Computed values

compound; system; theory; remark; nearest-neighbour distance of H [Å]; coordination of H
additional H atom in a-Ta₅₀Si₂₀N₃₀; arithmetic mean over the sampled cells, lowest-energy position; r2SCAN; a learned potential made the glass; 1.88; 3